Relaxed structures from a DFT study of amorphous Co2Si; melt-quenched, begun with parallel moments

They can include metastable forms, forms that only their symmetry keeps from distorting, and reference structures, such as a clean host or a free molecule. Many lattices were held, and may come from another functional. Learned potentials proposed many of the starting structures, and made any amorphous part.

A cell of the glass (94 Co and 47 Si atoms, net moment 52.4 μB), relaxed in PBEsol with its volume free:
141
Lattice="11.4409 0 0 0 11.4409 0 0 0 11.4409" pbc="T T T"
Co 8.717 7.854 0.006
Co 0.631 10.09 0.04
Co 3.026 2.23 0.351
Co 2.754 6.282 0.447
Si 11.345 4.513 0.512
Si 2.801 0.1 0.745
Si 5.185 10.411 0.663
Si 0.863 1.801 0.777
Co 4.974 3.785 0.776
Si 1.652 8.22 0.818
Si 5.065 6.017 0.896
Co 4.42 8.295 1.029
Si 8.626 2.039 1.119
Co 7.421 4.026 1.052
Co 10.461 0.358 1.156
Co 10.768 8.397 1.291
Co 7.225 6.465 1.491
Co 6.77 8.668 1.518
Co 6.957 0.162 1.572
Co 9.713 6.058 1.642
Co 8.745 10.077 1.555
Co 0.613 6.34 1.809
Co 4.616 0.825 1.924
Co 1.569 3.835 1.865
Co 10.618 2.742 2.061
Co 2.813 9.824 2.121
Si 0.819 10.961 2.129
Si 6.261 2.41 2.341
Si 3.712 2.973 2.397
Co 3.689 5.17 2.474
Si 8.808 8.011 2.517
Co 2.762 7.358 2.642
Co 2.214 1.338 2.809
Si 8.794 3.867 2.798
Co 6.077 4.775 2.86
Co 5.219 7.147 2.939
Co 8.933 0.771 3.04
Co 5.37 9.749 3.006
Co 10.451 9.995 3.16
Si 1.041 8.714 3.335
Co 10.724 4.936 3.481
Co 8.236 5.869 3.456
Si 7.669 10.293 3.502
Co 11.277 0.88 3.613
Si 1.664 5.377 3.571
Co 10.647 7.444 3.612
Si 0.599 2.953 3.829
Co 6.324 0.605 3.924
Si 3.957 11.195 3.929
Co 7.083 8.108 4.006
Co 4.64 2.104 4.226
Co 1.699 10.785 4.178
Co 3.335 8.906 4.335
Co 7.173 3.093 4.411
Co 2.688 3.541 4.432
Co 9.728 2.631 4.454
Co 3.711 6.171 4.632
Si 5.001 4.275 4.894
Co 1.49 7.126 4.884
Co 9.087 9.119 4.9
Co 6.466 5.983 5.006
Si 10.164 11.145 5.145
Si 5.104 7.851 5.163
Co 8.182 0.838 5.309
Si 2.629 1.298 5.304
Si 8.785 4.571 5.31
Co 8.752 6.933 5.334
Si 10.917 6.385 5.536
Co 0.095 9.237 5.46
Co 6.666 10.215 5.549
Co 0.483 4.3 5.628
Co 4.793 0.372 6.034
Co 0.662 0.278 6.098
Si 6.241 2.088 6.209
Si 2.685 4.897 6.24
Si 2.322 9.881 6.183
Si 10.915 2.33 6.324
Co 4.049 2.922 6.471
Co 3.004 7.604 6.529
Co 6.821 7.998 6.541
Co 4.577 9.498 6.572
Co 8.584 2.749 6.728
Co 6.689 4.318 6.702
Co 4.756 5.918 6.938
Si 8.561 9.901 6.894
Co 1.695 2.489 6.975
Co 9.726 0.575 7.248
Co 1.048 6.134 7.2
Si 8.018 6.264 7.211
Co 10.007 7.894 7.205
Co 10.065 5.109 7.251
Co 7.178 0.482 7.431
Si 0.909 8.347 7.469
Co 2.715 0.212 7.569
Co 10.923 10.12 7.708
Co 6.553 9.781 8.042
Si 0.542 4.121 8.107
Si 0.572 0.97 8.244
Co 4.904 1.478 8.183
Si 5.089 4.085 8.225
Si 5.156 7.867 8.168
Co 2.859 4.196 8.438
Si 2.875 6.553 8.51
Co 3.06 9.034 8.49
Si 4.57 10.801 8.49
Co 10.348 2.592 8.599
Si 8.397 4.263 8.567
Co 6.793 2.654 8.722
Co 6.492 5.983 8.725
Si 11.095 6.586 8.868
Si 8.574 1.291 9.049
Si 2.878 1.986 9.031
Co 8.73 10.391 9.063
Co 8.949 6.497 9.265
Si 7.691 8.307 9.267
Si 1.196 10.101 9.273
Co 10.585 8.683 9.564
Co 6.511 0.189 9.71
Co 10.673 0.196 9.815
Co 10.425 4.524 9.908
Co 1.332 5.486 9.868
Co 4.402 5.564 10.018
Co 1.434 7.871 10.05
Co 4.637 2.93 10.068
Co 1.056 3.027 10.1
Co 5.225 9.365 10.066
Co 1.67 0.618 10.292
Si 6.414 4.356 10.427
Si 3.765 7.699 10.424
Co 4.366 0.56 10.55
Co 8.419 3.094 10.485
Co 6.262 7.265 10.801
Co 2.974 9.79 10.877
Co 10.451 2.236 11.031
Si 2.848 4.23 10.999
Co 7.309 9.815 11.025
Co 8.462 0.424 11.093
Co 10.927 6.684 11.096
Si 9.813 9.982 11.136
Si 8.691 5.442 11.202
Co 6.407 1.916 11.382

A cell of the glass (94 Co and 47 Si atoms, net moment 53.6 μB), relaxed in PBEsol with its volume free:
141
Lattice="11.445 0 0 0 11.445 0 0 0 11.445" pbc="T T T"
Co 0.547 5.89 0.226
Co 4.804 6.03 0.299
Si 0.71 3.532 0.388
Co 2.696 4.62 0.407
Co 9.58 6.099 0.378
Co 2.844 1.298 0.462
Co 9.886 2.888 0.511
Co 5.689 10.234 0.455
Co 7.23 6.145 0.587
Si 8.128 10.083 0.557
Co 7.339 2.352 0.65
Si 3.424 10.383 0.693
Co 9.288 0.644 0.761
Co 0.385 1.325 0.755
Co 1.506 8.896 0.822
Co 10.697 10.116 0.763
Si 2.652 6.851 0.922
Si 4.17 3.077 1.027
Si 8.316 4.281 1.469
Co 5.117 0.971 1.616
Co 6.008 4.256 1.623
Si 9.184 7.962 1.609
Co 4.327 8.33 1.562
Co 6.985 8.421 1.789
Co 1.555 11.087 2.029
Co 7.359 0.225 2.118
Co 10.514 4.639 2.143
Co 2.039 2.924 2.242
Co 1.503 5.39 2.347
Co 11.204 7.04 2.255
Co 3.966 5.275 2.386
Si 5.945 6.41 2.475
Co 8.957 2.261 2.62
Si 11.256 2.446 2.627
Co 10.77 0.258 2.655
Co 9.056 9.859 2.734
Si 5.738 10.211 2.7
Si 6.643 2.327 2.83
Co 8.483 6.139 2.762
Si 0.002 9.358 2.78
Si 3.238 1.118 2.914
Co 2.06 7.99 2.923
Co 3.597 10.281 3.08
Co 4.587 3.073 3.239
Co 5.445 8.225 3.841
Si 8.867 0.359 3.902
Si 7.788 8.12 3.882
Si 2.783 4.251 4.044
Co 6.689 4.489 4.006
Co 5.363 0.707 4.087
Co 1.207 1.058 4.132
Co 0.508 3.989 4.058
Si 8.96 3.992 4.166
Co 10.335 5.736 4.244
Co 10.09 8.047 4.25
Si 1.015 6.508 4.292
Co 3.508 6.467 4.406
Co 1.502 9.979 4.37
Co 7.203 10.322 4.395
Si 3.333 8.726 4.665
Co 10.463 1.853 4.812
Co 7.779 2.096 4.825
Co 10.719 10.636 4.795
Co 3.329 2.18 5.03
Si 5.822 6.292 5.014
Co 8.172 6.243 5.189
Si 3.06 11.361 5.23
Si 5.702 2.661 5.369
Co 5 10.068 5.402
Co 4.502 4.476 5.628
Si 8.964 9.529 5.567
Si 1.323 2.847 5.787
Co 1.936 5.139 5.923
Si 0.051 8.75 5.885
Co 10.492 4.077 5.978
Co 6.973 8.285 6.019
Co 2.026 7.642 6.111
Co 8.847 0.241 6.214
Co 7.694 4.106 6.27
Co 11.348 6.419 6.324
Co 4.629 7.836 6.259
Si 0.155 0.444 6.411
Si 6.672 11.221 6.413
Co 4.739 0.869 6.469
Si 9.21 2.378 6.668
Co 9.434 7.805 6.863
Co 1.624 10.163 6.886
Co 2.372 1.18 7.136
Si 9.197 5.619 7.107
Si 3.744 5.944 7.101
Co 6.959 1.938 7.237
Co 6.305 6.05 7.177
Co 0.114 2.364 7.561
Co 10.488 10.169 7.551
Si 3.737 10.563 7.595
Co 2.663 3.676 7.734
Si 0.372 4.557 7.699
Co 5.69 9.467 7.681
Co 8.108 9.797 7.672
Co 0.441 8.176 8.03
Si 4.523 2.331 8.078
Co 3.141 8.274 8.132
Co 1.794 6.206 8.158
Co 9.825 0.984 8.431
Co 9.505 3.735 8.428
Co 7.432 7.763 8.401
Si 7.233 4.328 8.453
Co 4.938 4.527 8.509
Si 5.166 7.486 8.647
Co 0.74 0.211 8.692
Co 5.546 0.3 8.696
Si 7.741 0.31 8.681
Si 9.604 8.425 9.015
Si 1.814 2.138 9.325
Co 9.004 6.15 9.313
Si 2.006 9.746 9.252
Si 11.278 6.368 9.365
Co 3.158 0.413 9.478
Co 6.387 2.462 9.597
Co 1.371 4.325 9.761
Si 3.337 5.512 9.809
Co 6.536 6.121 9.81
Co 6.766 9.695 9.76
Co 4.425 9.819 9.849
Co 11.13 2.384 9.919
Co 11.355 9.526 9.927
Co 9.071 10.415 9.972
Co 3.757 3.033 10.149
Co 1.551 7.589 10.147
Si 8.728 2.093 10.151
Co 10.498 4.535 10.395
Si 10.794 0.252 10.486
Co 3.774 7.743 10.496
Co 8.106 4.266 10.578
Si 4.918 0.956 10.81
Si 5.753 4.198 10.808
Co 7.128 0.412 10.86
Co 8.251 8.034 10.874
Co 1.503 11.009 11.058
Si 5.941 8.008 11.193
Si 11.005 7.938 11.44

A cell of the glass (94 Co and 47 Si atoms, net moment 47.6 μB), relaxed in PBEsol with its volume free:
141
Lattice="11.4493 0 0 0 11.4493 0 0 0 11.4493" pbc="T T T"
Co 8.584 9.623 0.017
Co 7.547 2.453 0.068
Si 2.162 8.115 0.215
Co 8.131 5.795 0.253
Co 3.964 6.754 0.316
Co 10.465 11.132 0.89
Co 0.176 2.152 1.066
Co 10.68 8.669 1.146
Si 1.351 0.254 1.17
Co 3.038 10.045 1.248
Co 9.425 3.916 1.345
Co 7.814 0.205 1.421
Co 3.415 1.171 1.437
Si 9.457 1.651 1.448
Co 4.495 4.556 1.41
Co 0.673 6.685 1.411
Co 5.19 11.074 1.381
Si 6.855 4.181 1.51
Co 6.055 6.442 1.471
Co 8.324 7.741 1.494
Si 0.24 4.42 1.632
Co 6.722 9.368 1.593
Si 5.937 1.745 1.745
Co 2.237 3.416 1.688
Si 9.939 6.208 1.731
Si 4.683 8.348 1.681
Si 2.687 5.821 2.066
Si 9.081 9.857 2.37
Co 2.528 8.091 2.492
Co 0.718 10.059 2.552
Co 7.918 5.732 2.924
Co 7.985 2.459 2.978
Co 1.543 1.424 3.141
Si 6.682 7.732 3.135
Si 6.595 11.077 3.187
Si 3.515 2.599 3.325
Co 10.75 2.611 3.268
Si 0.246 7.905 3.257
Si 2.747 10.723 3.346
Co 5.632 3.191 3.372
Co 4.783 9.649 3.443
Si 10.95 0.363 3.581
Co 4.641 0.713 3.637
Co 11.21 5.597 3.636
Co 9.46 7.598 3.557
Si 9.324 4.24 3.652
Si 5.799 5.347 3.737
Co 4.492 7.114 3.676
Co 3.576 4.723 3.778
Co 8.679 0.21 3.915
Si 1.254 3.869 3.976
Co 7.716 9.333 4.24
Co 2.017 6.543 4.271
Co 10.373 9.686 4.381
Co 1.673 8.882 4.713
Si 6.631 1.887 4.934
Co 7.403 4.114 4.906
Co 1.066 11.017 5.031
Si 9.312 2.196 5.057
Co 7.049 6.834 5.112
Si 2.621 1.138 5.201
Co 9.216 5.862 5.205
Si 5.63 8.684 5.321
Co 0.592 2.019 5.406
Co 3.687 10.589 5.404
Co 6.132 11.04 5.414
Co 10.716 4.001 5.469
Co 11.196 7.284 5.453
Co 2.705 3.437 5.684
Co 5.016 4.056 5.663
Co 3.511 8.039 5.662
Si 9.098 8.177 5.74
Co 10.277 0.216 5.918
Si 3.482 5.746 5.947
Co 4.604 1.499 6.035
Co 1.118 5.372 6.035
Si 8.322 10.691 5.996
Si 0.099 9.288 6.441
Co 8.121 1.322 6.79
Si 6.71 5.16 6.814
Co 7.307 8.967 6.91
Co 8.762 4.082 7.017
Co 10.401 2.306 7.128
Co 2.199 9.707 7.095
Si 0.62 0.331 7.204
Si 10.514 5.664 7.2
Co 5.743 7.201 7.165
Co 1.439 7.351 7.211
Co 6.404 2.898 7.282
Co 8.322 6.731 7.274
Co 4.822 9.54 7.309
Co 2.317 1.828 7.426
Si 0.912 3.617 7.373
Si 6.061 0.497 7.474
Co 9.631 9.697 7.531
Si 4.117 3.121 7.599
Si 3.605 11.386 7.652
Si 3.597 7.615 7.823
Co 4.695 5.247 7.999
Co 10.664 7.716 8.236
Co 9.999 0.369 8.443
Co 7.769 10.791 8.61
Si 8.758 2.357 8.75
Co 10.5 3.942 8.913
Co 0.719 5.648 8.908
Co 0.475 1.979 8.953
Si 1.061 8.985 8.969
Si 6.204 8.999 9.034
Co 7.259 4.167 9.089
Si 6.933 6.449 9.12
Co 8.404 8.413 9.076
Co 1.8 11.319 9.061
Co 3.732 1.49 9.327
Co 2.507 3.608 9.287
Co 9.193 5.978 9.296
Co 5.229 11.024 9.321
Co 6.78 1.534 9.352
Co 3.321 9.369 9.407
Co 5.157 3.319 9.64
Co 2.437 7.04 9.643
Co 4.88 7.259 9.614
Co 10.375 9.677 9.912
Si 3.797 5.236 10.104
Si 11.315 0.31 10.331
Co 8.75 0.355 10.514
Si 0.642 3.519 10.644
Si 8.922 4.1 10.564
Co 0.244 7.541 10.577
Co 10.091 2.22 10.685
Co 1.922 1.586 10.875
Co 5.935 5.201 10.88
Si 9.45 7.567 10.884
Si 3.495 11.226 10.87
Co 6.873 7.797 11.002
Si 6.701 10.845 10.998
Co 5.295 1.331 11.114
Co 10.782 5.392 11.129
Co 4.955 9.236 11.112
Co 1.12 10.012 11.092
Co 1.86 5.3 11.311
Si 3.683 2.974 11.374
